According to r²SCAN+rVV10, the ligand transfer F* + Zn(acac)2 → acac* + ZnF(acac), which hands acac to the added Al atom (originally bonded to 5 F) on α-AlF3 (01-12) surface with one additional AlF3 unit on it (surface area of 1.92 nm² per cell) (remark: the saddle covers only part of the step) has an interatomic O-Al distance in the activated complex (bond made by the reaction) of 2.49 Å, an interatomic Zn-F distance in the activated complex (bond made by the reaction) of 2.82 Å, a r‡(Zn-O), shorter of two cleaved bonds of 1.93 Å, a Zn–O distance at the saddle point, longer of two bonds broken by the reaction of 1.98 Å, a r(F-Al) at the TS, bond broken of 1.64 Å and a lower bound on ν‡, the imaginary frequency at the saddle point of 63 cm-1.